An O atom (bonded to 2 In and 1 Ga; 3.95 Å from the defect) at interstitial H (charge -1; as H on metal; nearest metals Zn at 1.7 Å, In at 1.8 Å, Zn at 2.9 Å, Ga at 3.2 Å and In at 3.4 Å) in a-InGaZnO4 (cooling rate 270 K/ps) was studied in HSE06 on r2SCAN geometries (remark: such values missed their lab check; a learned potential made the glass; usually not the lowest form at this charge; includes a lasting rearrangement of the glass), where its oxygen-17 quadrupolar coupling C_Q equals 4.94 MHz.